{"compound": "Ba2 Nb2 O7", "space_group": "C2/m", "system": "under uniaxial strain of +3% in the [010] direction", "method": "LDA", "energy relative to the unstrained cell [meV/atom]": 0.632, "uniaxial stress, positive in tension [GPa]": 0.331}
{"compound": "Si", "space_group": "Ia-3", "system": "+1% biaxial strain in the (111) plane", "method": "MS1", "energy relative to the unstrained cell [meV/atom]": 2.444, "mean in-plane stress, positive in tension [GPa]": 2.135}
{"compound": "ordered CdS0.25Se0.5Te0.25", "space_group": "R3m", "system": "+2% (10-10) biaxial strain", "method": "r²SCAN", "energy relative to the unstrained cell [meV/atom]": 5.122, "mean in-plane stress, positive in tension [GPa]": 1.388}
{"compound": "ordered Mg0.4Cd0.6S0.2Se0.8", "space_group": "R3m", "system": "-1.5% (0001) biaxial strain", "method": "r²SCAN", "energy relative to the unstrained cell [meV/atom]": 3.446, "mean in-plane stress, positive in tension [GPa]": -1.375}
{"compound": "Al2 As1 B1 P2", "space_group": "P3m1", "system": "-1.5% (10-10) biaxial strain", "method": "PET-MAD-S 1.6+D3(BJ) (machine-learned potential)", "energy relative to the unstrained cell [meV/atom]": 5.725, "mean in-plane stress, positive in tension [GPa]": -3.394}
{"compound": "pyroxene-type BiGaO3", "system": "under uniaxial strain of +1.2% in the [001] direction", "method": "r²SCAN", "energy relative to the unstrained cell [meV/atom]": 0.445, "uniaxial stress, positive in tension [GPa]": 0.848}
{"compound": "ordered Hg0.8Zn0.2S", "space_group": "I-4m2", "system": "under uniaxial strain of +1% in the [100] direction", "method": "Hartree-Fock", "energy relative to the unstrained cell [meV/atom]": 0.524, "uniaxial stress, positive in tension [GPa]": 0.633}
{"compound": "Br2 Cl1 Nb1 O1", "space_group": "C2", "system": "under uniaxial strain of -0.8% in the [100] direction", "method": "r2SCAN+D3(BJ)", "energy relative to the unstrained cell [meV/atom]": 0.119, "uniaxial stress, positive in tension [GPa]": -0.192}
{"compound": "KNa2LaI6", "space_group": "R3", "system": "+1.5% biaxial strain in the (0001) plane", "method": "r²SCAN", "energy relative to the unstrained cell [meV/atom]": 1.106, "mean in-plane stress, positive in tension [GPa]": 0.269}
{"compound": "As1 B2 P1", "space_group": "P-4m2", "system": "-1.5% (100) biaxial strain", "method": "optB86b-vdW", "energy relative to the unstrained cell [meV/atom]": 7.166, "mean in-plane stress, positive in tension [GPa]": -6.078}
{"compound": "Au2 Cu1 Nb3 Zn6", "space_group": "Cmmm", "system": "under uniaxial strain of -3.6% in the [010] direction", "method": "HISS+SOC", "remark": "doubtful", "energy relative to the unstrained cell [meV/atom]": 5.905}
{"compound": "ZrRh2Li", "space_group": "P4/mmm", "system": "+2.4% shear strain between [110] and [001]", "method": "MACE-MPA-0 (machine-learned potential)", "energy relative to the unstrained cell [meV/atom]": 1.935, "shear stress [GPa]": 1.676}
{"compound": "Ga2BP3", "space_group": "P3m1", "system": "-1.5% biaxial strain in the (0001) plane", "method": "r²SCAN", "energy relative to the unstrained cell [meV/atom]": 5.781, "mean in-plane stress, positive in tension [GPa]": -3.614}
{"compound": "Au3 Cu1", "space_group": "Pm-3m", "system": "-1% (110) biaxial strain", "method": "HSE", "energy relative to the unstrained cell [meV/atom]": 1.501, "mean in-plane stress, positive in tension [GPa]": -1.594}
{"compound": "Ge1 Mg1 S4 Zn1", "space_group": "I-4", "system": "under uniaxial strain of +2.4% in the [110] direction", "method": "optB88-vdW", "energy relative to the unstrained cell [meV/atom]": 2.081, "uniaxial stress, positive in tension [GPa]": 1.398}
{"compound": "B1 S3 Y1", "space_group": "C2/m", "system": "+1.5% (001) biaxial strain", "method": "GGA-PBEsol", "energy relative to the unstrained cell [meV/atom]": 3.254, "mean in-plane stress, positive in tension [GPa]": 1.983}
{"compound": "Y2In2Se5S", "space_group": "Cm", "system": "-4.5% uniaxial strain along [001]", "method": "LDA", "energy relative to the unstrained cell [meV/atom]": 9.675, "uniaxial stress, positive in tension [GPa]": -2.396}
{"compound": "C54 TiGe2", "space_group": "Fddd", "system": "-2% (100) biaxial strain", "method": "PET-OMat-S (machine-learned potential)", "energy relative to the unstrained cell [meV/atom]": 12.05, "mean in-plane stress, positive in tension [GPa]": -6.152}
{"compound": "gamma-TeO2", "system": "strained +1.5% in shear between [010] and [001]", "method": "optB88-vdW", "remark": "doubtful: it relaxed to a cell whose proportions differ from the given one's by over 8%", "energy relative to the unstrained cell [meV/atom]": 0.563, "shear stress [GPa]": 0.765}
{"compound": "As1 Ga1", "space_group": "P42/mnm", "system": "+1.2% (001) biaxial strain", "method": "GGA-PBEsol", "energy relative to the unstrained cell [meV/atom]": 2.617, "mean in-plane stress, positive in tension [GPa]": 1.437}
{"compound": "Al1 As2 B1", "space_group": "P-4m2", "system": "(001)-plane biaxial strain: +1%, cell clamped out of plane", "method": "GGA-PBEsol", "energy relative to the unstrained cell [meV/atom]": 2.316, "mean in-plane stress, positive in tension [GPa]": 2.039}
{"compound": "dolomite-type SrMgC2O6", "system": "+1% (0001) biaxial strain", "method": "GGA-PBEsol", "energy relative to the unstrained cell [meV/atom]": 1.304, "mean in-plane stress, positive in tension [GPa]": 1.827}
{"compound": "Hg2 In1 K1 Se4", "space_group": "I222", "system": "strained +4.5% in shear between [100] and [010]", "method": "PET-OMAD-S (machine-learned potential)", "energy relative to the unstrained cell [meV/atom]": 2.315, "shear stress [GPa]": 0.558}
{"compound": "Li1 N1 Zn1", "space_group": "F-43m", "system": "under uniaxial strain of -1% in the [111] direction", "method": "SCAN", "energy relative to the unstrained cell [meV/atom]": 0.701, "uniaxial stress, positive in tension [GPa]": -2.157}